Simulation summary

## HfTiN in Pmn21
PET-OMat-S (machine-learned potential) results
bulk elastic modulus: 188 GPa

## HfZr2Ti3N6 in C2/m
PET-OMAD-S (machine-learned potential) results
bulk elastic modulus: 263 GPa

## Si2Ge5C in P-42m
DFT (r2SCAN) results
bulk elastic modulus: 94 GPa

## RbNaS3 in Cmc21
DFT (PBEsol) results
bulk elastic modulus: 18 GPa